Calculated properties

* low-density amorphous InGaZnO4 (5.53 g/cm³), O atom (of a hydroxyl; neighbours Zn at 2.01 Å (which has 4 O), Ga at 2.09 Å (5 O), In at 2.25 Å (6 O); H at 0.990 Å; 0.99 Å from the defect) at interstitial H (charge -1; as a hydroxyl; nearest metals Zn at 2.4 Å, Ga at 2.4 Å, Ga at 2.5 Å, Ga at 2.6 Å and In at 2.7 Å): HSE06 on r²SCAN geometries (remark: such values missed their lab check; a learned potential made the glass; metals trap two of the electrons, and in HSE06 such forms are almost never as stable as charge +1; includes a lasting rearrangement of the glass) quadrupole coupling C_Q of ¹⁷O -3.94 MHz, field-gradient asymmetry η 0.35
* amorphous In-Ga oxide (In:Ga = 2:1), O atom (bonded to 2 In and 1 Ga at 1.84 to 2.21 Å), defect-free, quenched sample 2: HSE06 on r²SCAN geometries (remark: such values missed their lab check; a learned potential made the glass) quadrupole coupling C_Q of ¹⁷O 6.29 MHz
* amorphous In-Ga-Zn-O (In:Ga:Zn = 5:1:3), O atom (bonded to 3 In and 1 Zn; to 4 In without the defect; 1.46 Å from the defect) at an O vacancy holding one H (charge +1; as H on metal; the missing O was bonded to 3 In and 1 Zn; nearest metals Zn at 1.6 Å, In at 2.1 Å, In at 2.6 Å, Zn at 3.0 Å and In at 3.0 Å): LAK on r²SCAN geometries (remark: such values missed their lab check; a learned potential made the glass; the sign means little, as η is near 1) quadrupole coupling C_Q of ¹⁷O 2.83 MHz
* amorphous In-Ga-Zn-O (In:Ga:Zn = 1:1:2), O atom (bonded to 1 In and 2 Zn at 1.91 to 2.02 Å), defect-free quenched configuration #5: r²SCAN with semicore states (remark: such values missed their lab check; a learned potential made the glass) quadrupole coupling C_Q of ¹⁷O 5.02 MHz
* amorphous In-Ga-Zn-O (In:Ga:Zn = 10:1:1), O atom (bonded to 2 In and 1 Ga; to 3 In and 1 Ga without the defect; 2.56 Å from the defect) at interstitial H (charge -1; as H on metal; nearest metals In at 1.8 Å, In at 1.9 Å, Ga at 3.1 Å, Ga at 3.3 Å and In at 3.3 Å): r2SCAN meta-GGA (remark: such values missed their lab check; a learned potential made the glass; usually not the lowest form at this charge; includes a lasting rearrangement of the glass) quadrupole coupling C_Q of ¹⁷O 5.85 MHz, field-gradient asymmetry η 0.48
* amorphous In-Ga-Zn-O (In:Ga:Zn = 2:1:2), O atom (neighbours Ga at 1.87 Å (which has 4 O), Ga at 1.88 Å (4 O), Zn at 2.16 Å (5 O); 1.51 Å from the defect) at an O vacancy (charge +2; the missing O was bonded to 2 In, 1 Ga and 1 Zn; nearest metals Zn at 1.9 Å, Ga at 2.0 Å, In at 2.4 Å, In at 2.6 Å and Ga at 3.3 Å): LAK on r²SCAN geometries (remark: such values missed their lab check; a learned potential made the glass) quadrupole coupling C_Q of ¹⁷O 5.19 MHz, field-gradient asymmetry η 0.64
* amorphous In-Zn oxide (In:Zn = 1:2), O atom (bonded to 1 In and 3 Zn at 1.89 to 2.20 Å), defect-free, quenched sample 2: r²SCAN with semicore states (remark: such values missed their lab check; a learned potential made the glass) quadrupole coupling C_Q of ¹⁷O -2.22 MHz
* amorphous In-Ga-Zn-O (In:Ga:Zn = 2:1:1), O atom (bonded to 1 Ga and 2 Zn; to 1 In, 1 Ga and 2 Zn without the defect; 2.64 Å from the defect) at interstitial H (charge -1; as a hydroxyl; nearest metals In at 2.5 Å, Zn at 2.6 Å, Ga at 2.6 Å, In at 2.6 Å and In at 3.0 Å): r2SCAN meta-GGA (remark: such values missed their lab check; a learned potential made the glass; it may ionize in a larger cell; metals trap two of the electrons, and in HSE06 such forms are almost never as stable as charge +1; includes a lasting rearrangement of the glass) quadrupole coupling C_Q of ¹⁷O 4.92 MHz, field-gradient asymmetry η 0.83
* amorphous In-Ga-Zn-O (In:Ga:Zn = 2:2:1), O atom (bonded to 3 Ga; 3.39 Å from the defect) at interstitial H (charge -1; as a hydroxyl; nearest metals Ga at 2.4 Å, In at 2.6 Å, In at 2.7 Å, In at 3.2 Å and In at 3.2 Å): r2SCAN meta-GGA (remark: such values missed their lab check; a learned potential made the glass; metals trap two of the electrons, and in HSE06 such forms are almost never as stable as charge +1; includes a lasting rearrangement of the glass) quadrupole coupling C_Q of ¹⁷O 5.84 MHz, field-gradient asymmetry η 0.32
* amorphous In-Ga-Zn oxide (In:Ga:Zn = 4:1:1), O atom (bonded to 2 In and 1 Zn at 1.92 to 2.09 Å), defect-free, quenched sample 2: LAK on r²SCAN geometries (remark: such values missed their lab check; a learned potential made the glass) quadrupole coupling C_Q of ¹⁷O 3.90 MHz
* non-crystalline In-Ga oxide of metal composition In:Ga = 1:1, O atom (bonded to 3 In and 1 Ga; 2.65 Å from the defect) at interstitial H (charge +1; as a hydroxyl; nearest metals In at 2.7 Å, In at 2.7 Å, Ga at 2.8 Å, In at 2.8 Å and In at 2.9 Å): HSE06 on r²SCAN geometries (remark: such values missed their lab check; a learned potential made the glass; includes a lasting rearrangement of the glass) quadrupole coupling C_Q of ¹⁷O -2.27 MHz
* amorphous In-Ga-Zn-O (In:Ga:Zn = 3:1:1), O atom (bonded to 2 In, 1 Ga and 1 Zn; 3.83 Å from the defect) at interstitial H (charge -1; as a hydroxyl; nearest metals In at 2.5 Å, Zn at 2.7 Å, In at 2.7 Å, In at 2.8 Å and Zn at 3.1 Å): LAK on r²SCAN geometries (remark: such values missed their lab check; a learned potential made the glass; it may ionize in a larger cell; metals trap two of the electrons, and in HSE06 such forms are almost never as stable as charge +1) quadrupole coupling C_Q of ¹⁷O -1.92 MHz
* amorphous In-Ga-Zn oxide (In:Ga:Zn = 3:1:2), O atom (bonded to 2 In and 1 Zn at 1.89 to 2.17 Å), defect-free, quenched sample 2: HSE06 on r²SCAN geometries (remark: such values missed their lab check; a learned potential made the glass) quadrupole coupling C_Q of ¹⁷O 5.19 MHz
* In2O3 with an amorphous structure, O atom (bonded to 3 In; 3.15 Å from the defect) at interstitial H (charge +1; as a hydroxyl; nearest metals In at 2.4 Å, In at 2.4 Å, In at 2.8 Å, In at 2.9 Å and In at 3.3 Å): r2SCAN meta-GGA (remark: such values missed their lab check; a learned potential made the glass) quadrupole coupling C_Q of ¹⁷O 5.50 MHz, field-gradient asymmetry η 0.34
* amorphous In-Zn oxide (In:Zn = 1:3), O atom (neighbours Zn at 1.94 Å (which has 3 O), Zn at 1.95 Å (4 O), In at 2.10 Å (6 O), Zn at 2.16 Å (4 O); 2.48 Å from the defect) at interstitial H (charge -1; as H on metal; nearest metals Zn at 1.7 Å, Zn at 1.8 Å, Zn at 2.5 Å, Zn at 2.6 Å and Zn at 3.0 Å): HSE06 on r²SCAN geometries (remark: such values missed their lab check; a learned potential made the glass; usually not the lowest form at this charge; includes a lasting rearrangement of the glass) quadrupole coupling C_Q of ¹⁷O 2.94 MHz, field-gradient asymmetry η 0.28
* amorphous In-Ga-Zn oxide (In:Ga:Zn = 3:2:1), O atom (bonded to 2 In and 1 Zn at 1.94 to 2.10 Å), defect-free, quenched sample 2: HSE06 on r²SCAN geometries (remark: such values missed their lab check; a learned potential made the glass) quadrupole coupling C_Q of ¹⁷O 5.57 MHz
* amorphous In-Ga-Zn oxide (In:Ga:Zn = 1:3:6), O atom (bonded to 2 In and 2 Zn; 2.65 Å from the defect) at interstitial H (charge -1; as H on metal; nearest metals Zn at 1.6 Å, Zn at 1.6 Å, In at 2.7 Å, Zn at 3.1 Å and Zn at 3.2 Å): r2SCAN meta-GGA (remark: such values missed their lab check; a learned potential made the glass; usually not the lowest form at this charge; includes a lasting rearrangement of the glass) quadrupole coupling C_Q of ¹⁷O -2.64 MHz, field-gradient asymmetry η 0.38
* non-crystalline In-Zn oxide of metal composition In:Zn = 2:1, O atom (bonded to 4 In at 2.09 to 2.17 Å), defect-free quenched configuration #2: r2SCAN meta-GGA (remark: such values missed their lab check; a learned potential made the glass) quadrupole coupling C_Q of ¹⁷O 0.76 MHz, field-gradient asymmetry η 0.31
* amorphous In-Ga-Zn-O (In:Ga:Zn = 1:3:2), O atom (bonded to 2 In and 1 Ga; 3.40 Å from the defect) at interstitial H (charge -1; as a hydroxyl; nearest metals Zn at 2.6 Å, Ga at 2.6 Å, Ga at 2.7 Å, In at 3.3 Å and In at 3.3 Å): r2SCAN meta-GGA (remark: such values missed their lab check; a learned potential made the glass; metals trap two of the electrons, and in HSE06 such forms are almost never as stable as charge +1) quadrupole coupling C_Q of ¹⁷O 3.75 MHz, field-gradient asymmetry η 0.29
* amorphous In-Ga oxide (In:Ga = 1:5), O atom (bonded to 3 Ga; 3.83 Å from the defect) at interstitial H (charge -1; as a hydroxyl; nearest metals Ga at 2.4 Å, Ga at 2.7 Å, In at 2.7 Å, Ga at 2.9 Å and Ga at 3.6 Å): r2SCAN meta-GGA (remark: such values missed their lab check; a learned potential made the glass; metals trap two of the electrons, and in HSE06 such forms are almost never as stable as charge +1; includes a lasting rearrangement of the glass) quadrupole coupling C_Q of ¹⁷O 5.61 MHz, field-gradient asymmetry η 0.24
* non-crystalline In-Ga oxide of metal composition In:Ga = 3:1, O atom (bonded to 3 In and 1 Ga at 1.86 to 2.26 Å), defect-free quenched configuration #2: LAK on r²SCAN geometries (remark: such values missed their lab check; a learned potential made the glass) quadrupole coupling C_Q of ¹⁷O -2.14 MHz
* amorphous In-Ga-Zn-O (In:Ga:Zn = 5:1:6), O atom (bonded to 2 In and 1 Zn at 1.93 to 2.13 Å), defect-free quenched configuration #4: r2SCAN meta-GGA (remark: such values missed their lab check; a learned potential made the glass) quadrupole coupling C_Q of ¹⁷O 4.37 MHz, field-gradient asymmetry η 0.36
* amorphous In-Ga-Zn-O (In:Ga:Zn = 1:2:1), O atom (bonded to 1 In, 2 Ga and 1 Zn; 3.57 Å from the defect) at an O vacancy (charge +2; the missing O was bonded to 3 Ga; nearest metals Ga at 2.0 Å, Ga at 2.1 Å, Ga at 2.2 Å, Zn at 2.7 Å and Zn at 3.1 Å): r2SCAN meta-GGA (remark: such values missed their lab check; a learned potential made the glass; the sign means little, as η is near 1) quadrupole coupling C_Q of ¹⁷O -1.68 MHz, field-gradient asymmetry η 0.93
* Ga2O3 with an amorphous structure, O atom (bonded to 3 Ga; to 4 Ga without the defect; 3.39 Å from the defect) at interstitial H (charge +1; as a hydroxyl; nearest metals Ga at 2.4 Å, Ga at 2.4 Å, Ga at 2.7 Å, Ga at 2.7 Å and Ga at 2.7 Å): HSE06 on r²SCAN geometries (remark: such values missed their lab check; a learned potential made the glass) quadrupole coupling C_Q of ¹⁷O -5.09 MHz
* non-crystalline In-Zn oxide of metal composition In:Zn = 1:5, O atom (bonded to 3 In and 2 Zn at 2.04 to 2.40 Å), defect-free quenched configuration #2: HSE06 on r²SCAN geometries (remark: such values missed their lab check; a learned potential made the glass) quadrupole coupling C_Q of ¹⁷O 2.49 MHz
* non-crystalline In-Zn oxide of metal composition In:Zn = 1:1, O atom (bonded to 4 In; 3.05 Å from the defect) at an O vacancy (charge +2; the missing O was bonded to 2 In and 2 Zn; nearest metals Zn at 2.1 Å, In at 2.3 Å, In at 2.5 Å, Zn at 3.0 Å and Zn at 3.1 Å): HSE06 on r²SCAN geometries (remark: such values missed their lab check; a learned potential made the glass) quadrupole coupling C_Q of ¹⁷O -2.01 MHz
* amorphous In-Ga-Zn oxide (In:Ga:Zn = 2:3:1), O atom (bonded to 2 Ga; 1.95 Å from the defect) at interstitial H (charge +1; as a hydroxyl; nearest metals Ga at 2.6 Å, Zn at 2.6 Å, Ga at 2.6 Å, Ga at 2.9 Å and Ga at 3.3 Å): HSE06 on r²SCAN geometries (remark: such values missed their lab check; a learned potential made the glass; the sign means little, as η is near 1) quadrupole coupling C_Q of ¹⁷O -5.09 MHz